Calculated properties

formula & space group & theory & minimum Ni–Cl interatomic distance [Å] & minimum Ag–Cl interatomic distance [Å] \\
\hline
silver nickel chloride Ag$_2$NiCl$_4$ & No. 65 & r²SCAN+U & 2.43 & 2.75 \\